DFT results

[DFT (r2SCAN)] CuAgAl2STe3 (space group #1): formation enthalpy = -0.53 eV/atom
[DFT (PBEsol)] AgAuAl2O4 (space group #187), point defect V_Au⁰, vs. pure elements, 32 atoms/cell: formation enthalpy = 0.29 eV
[DFT (PBEsol)] ordered Hf0.5Ti0.5N (space group #166), (11-20) facet, film thickness 7.7 Å: vacuum work function = 3.19 eV
[HSEsol] Fe2RuNi2Cu (space group C2): theoretical band-gap energy = 0.00 eV
[hybrid DFT (HSE06)] potassium dichloroiodate (space group #166): unit-cell parameter a = 5.045 Å, c-axis lattice parameter = 23.36 Å
[WC] Nb3WMo2 (space group #74), (001) facet, film thickness 20.3 Å: vacuum work function = 4.32 eV
[DFT (r2SCAN)] La3Pd8Cu (space group #8), point defect V_La⁰ (next to 4 La and 12 Pd), vs. pure elements, 36 atoms/cell: formation enthalpy = 2.56 eV
[rev-vdW-DF2] ordered PdSe0.5S1.5 (space group #4), (100) facet, film thickness 17.3 Å: valence band maximum below the vacuum level = 4.89 eV